KNa₂P (Pmmn)
functional: PBEsol
remark: without LO-TO splitting
top zone-centre optical mode: 229 cm-1